* ZrTi3N3 in R3m: r2SCAN with the coupling to phonons Sommerfeld coefficient γ in r2SCAN, with any correction for spin-orbit coupling 11.39 mJ/(mol K²)
* CaC6 in R-3m, no. 166: r2SCAN with the coupling to phonons Sommerfeld coefficient γ in r2SCAN, with any correction for spin-orbit coupling 6.09 mJ/(mol K²)